First-principles data

Q: What does optB86b-vdW give for NiCoZr2Si2 [C2/m] (-1.5% [100] uniaxial strain)?
A: The DOS within ~0.2 eV of EF is 0.585 states/eV per atom.

Q: What does r²SCAN give for CoCr [Pnma] (P = 10 GPa)?
A: The DOS within ~0.2 eV of EF is 1.088 states/eV per atom.

Q: What does GGA-PBEsol give for Ga2InNAs2 [Imm2]?
A: The DOS within ~0.2 eV of EF is 0.095 states/eV per atom.

Task: estimate the vdW-DF-cx result for GaSc3 [Pm-3m].
Answer: DOS within ~0.2 eV of EF 1.572 states/eV per atom, mean Fermi velocity ⟨vF⟩ 1.999 10⁵ m/s, Hill-averaged shear modulus GH 39.76 GPa, Hill Young's modulus EH 99.57 GPa, C11 107.4 GPa and C12 46.73 GPa

Task: estimate the DFT-LDA result for PdMnLa4N4 [Cmmm].
Answer: DOS within ~0.2 eV of EF 0.399 states/eV per atom, spin polarization near the Fermi level -56.07 % and max. atomic spin moment ms 3.143 μ_B

Q: What does WC give for Pt3NiSr2Si4 [P-4m2]?
A: The DOS within ~0.2 eV of EF is 0.479 states/eV per atom.

Q: What does HSE give for Ta5Rh4Co [P4/mmm]?
A: The DOS within ~0.2 eV of EF is 0.542 states/eV per atom.

Task: estimate the r²SCAN result for Pt3TeSe3S2 [Cm] ((010)-plane biaxial strain: -1.5%).
Answer: DOS within ~0.2 eV of EF 0.164 states/eV per atom

Task: estimate the DFT-LDA result for VTaSe4 [P2/m].
Answer: DOS within ~0.2 eV of EF 0.577 states/eV per atom, spin polarization near the Fermi level 12.70 % and max. atomic spin moment ms 0.870 μ_B

Task: estimate the GGA-PBEsol result for Ta5Nb3 [P4/mmm] (keeping the V3Ta5 lattice).
Answer: DOS within ~0.2 eV of EF 1.246 states/eV per atom

Q: What does HSE give for FeLaSi [P4/nmm] ((100)-plane biaxial strain: -3%)?
A: The DOS within ~0.2 eV of EF is 0.739 states/eV per atom, the ΔE vs. the undeformed cell is 13.67 meV per atom and the average in-plane normal stress (+ tensile, − compressive) is -3.692 GPa.

Task: estimate the DFT-LDA result for Ge3Se2S [Amm2].
Answer: DOS within ~0.2 eV of EF 0.079 states/eV per atom

Q: What does OFR2 give for Ta2Al3 [Cmcm] (at 15 GPa)?
A: The DOS within ~0.2 eV of EF is 0.544 states/eV per atom.

Q: What does GGA-PBEsol give for NbTa4C4 [I4/m]?
A: The DOS within ~0.2 eV of EF is 0.342 states/eV per atom.

Task: estimate the GGA-PBEsol result for Al3Mo3NbTi [Pmm2].
Answer: DOS within ~0.2 eV of EF 0.678 states/eV per atom

Task: estimate the vdW-DF-C09 result for TaNbSi3C5 [P3m1].
Answer: DOS within ~0.2 eV of EF 0.384 states/eV per atom